First-principles data

* rhombohedral MoB2, (11-20) surface, 9.1 Å slab: PBEsol density of states within about 0.2 eV of the Fermi level 0.438 states/eV per atom
* ZrTe2 (P-3m1), sheet, 2-layer: LDA density of states within about 0.2 eV of the Fermi level 0.317 states/eV per atom
* TiGeSb (P4/nmm): PBEsol density of states within about 0.2 eV of the Fermi level 0.438 states/eV per atom
* Ti3CuAl2 (P2/m): PBEsol density of states within about 0.2 eV of the Fermi level 1.060 states/eV per atom, largest spin moment on one atom 0.001 μB
* ZrN (P63/mmc), (10-10) surface, 5.5 Å film: PBE density of states within about 0.2 eV of the Fermi level 0.408 states/eV per atom
* ZnTi4As4Se (I4/mmm): PBEsol density of states within about 0.2 eV of the Fermi level 0.808 states/eV per atom
* TaNb2C3 (I4/mmm): LDA density of states within about 0.2 eV of the Fermi level 0.301 states/eV per atom
* TiMoN (I41md): SCAN density of states within about 0.2 eV of the Fermi level 0.772 states/eV per atom
* bcc W, (110) surface, 8.9 Å slab: PBEsol density of states within about 0.2 eV of the Fermi level 0.704 states/eV per atom
* PdNiSi2 (P21/m), (010) surface, 6.8 Å slab: r2SCAN density of states within about 0.2 eV of the Fermi level 0.386 states/eV per atom
* CoNi2Si6 (Immm): PBE density of states within about 0.2 eV of the Fermi level 0.161 states/eV per atom
* ScAg, (110) film, thickness ~7 Å, Zn replacing the outermost Sc atoms: r2SCAN density of states within about 0.2 eV of the Fermi level 0.586 states/eV per atom
* Cu, (0001) film, ~8 Å thick: r2SCAN density of states within about 0.2 eV of the Fermi level 0.344 states/eV per atom
* Au3CuSn4 (C2/m), (100) surface, 5.4 Å slab: PBEsol density of states within about 0.2 eV of the Fermi level 0.479 states/eV per atom
* TiNbGe2Si2 (F222), (110) surface, 4.2 Å slab: rev-vdW-DF2 density of states within about 0.2 eV of the Fermi level 0.475 states/eV per atom
* ordered W0.5Mo0.5C (P-3m1), (10-10) surface, 7.6 Å slab: PBEsol density of states within about 0.2 eV of the Fermi level 0.372 states/eV per atom
* LaSe, (110) film, thickness ~8 Å, Lu replacing the outermost La atoms: WC density of states within about 0.2 eV of the Fermi level 0.647 states/eV per atom
* TiTaSi4 (Amm2), (010) surface, 7.1 Å film: r2SCAN+SOC density of states within about 0.2 eV of the Fermi level 0.392 states/eV per atom
* HfZr2CN2 (Immm), (001) surface, 14.7 Å slab: PBE density of states within about 0.2 eV of the Fermi level 0.346 states/eV per atom
* KMnP (P4/nmm), (100) surface, 5.7 Å slab: PBE (remark: not the ground state; doubtful) density of states within about 0.2 eV of the Fermi level 0.475 states/eV per atom, spin polarisation near the Fermi level -23.24 %
* WTiO4 (Cmmm), (010) surface, 10.4 Å slab: vdW-DF-C09 density of states within about 0.2 eV of the Fermi level 0.667 states/eV per atom
* TiTaCN (R3m), (11-20) surface, 9.2 Å slab: r2SCAN density of states within about 0.2 eV of the Fermi level 0.321 states/eV per atom
* Ta2B (Pbcn), (001) surface, 5.6 Å film: PBEsol density of states within about 0.2 eV of the Fermi level 0.860 states/eV per atom
* TiVO4 (Cmmm), (100) surface, 12.9 Å slab: PBEsol density of states within about 0.2 eV of the Fermi level 0.291 states/eV per atom, spin polarisation near the Fermi level 95.49 %, largest spin moment on one atom 0.941 μB
* bct In: r2SCAN+D4 density of states within about 0.2 eV of the Fermi level 0.462 states/eV per atom, mean Fermi velocity 15.35 10⁵ m/s
* RhCo, (001) film, approximately 8 Å in thickness, {10-11}-oriented in the parent hexagonal frame, nickel in place of the outermost cobalt: LDA density of states within about 0.2 eV of the Fermi level 1.642 states/eV per atom, spin polarisation near the Fermi level -16.08 %, largest spin moment on one atom 1.685 μB
* C40 VSi2 (P6422), (0001) surface, 8.5 Å slab: r2SCAN density of states within about 0.2 eV of the Fermi level 0.373 states/eV per atom, spin polarisation near the Fermi level -12.84 %, largest spin moment on one atom 1.409 μB
* CoFe (R-3m), (10-10) surface, 4.3 Å slab: PBE density of states within about 0.2 eV of the Fermi level 1.070 states/eV per atom, spin polarisation near the Fermi level -68.98 %, largest spin moment on one atom 2.998 μB
* NiPdGe2 (Pmn21), (100) surface, 7.1 Å slab: LDA density of states within about 0.2 eV of the Fermi level 0.442 states/eV per atom
* IrO2 (P42/mnm), (001) surface, 4.7 Å slab: LDA density of states within about 0.2 eV of the Fermi level 1.037 states/eV per atom
* MnNiO2 (P4/mmm), (110) surface, 6.5 Å slab: PBE (remark: not the ground state; doubtful) density of states within about 0.2 eV of the Fermi level 0.346 states/eV per atom, spin polarisation near the Fermi level -9.16 %
* Mo4GaS8 (F-43m), (001) surface, 4.8 Å film: AM05 density of states within about 0.2 eV of the Fermi level 0.389 states/eV per atom, largest spin moment on one atom 0.000 μB